Crystal & Symmetry & System & Method & Remark & Result \\
\hline
Sc2Ta2W3Re2 & I4mm, #107 & - & r²SCAN+rVV10 & the magnetic order is undecided & net magnetization 0.09 Bohr magnetons per atom \\
Na2Mg5HfTa4Ru4 & P4mm, #99 & - & r2SCAN & - & formation energy -0.28 eV atom⁻¹ \\
Ag2SiSe3 & Imm2, #44 & - & r2SCAN & - & volume 24.7 Å³ per atom \\
TaIr7 & P-6m2, #187 & (0001)-oriented surface & r2SCAN & - & surface energy per unit area 2.28 J/m² \\